DFT results

compound, case, theory, remark, "formation energy from the neutral site as built, charge 0 [eV]"
regular Si atom (as a self-trapping site) near the interface of HfO2/SiO2 on Si(001) (model 2), "0.5 Å into the amorphous HfO2 from interface 2, the first interface of SiO2 with HfO2, at a site bonded to 4 O, Fermi level at the VBM of Si", HISS, one site in one model; not checked against measurements, 0.00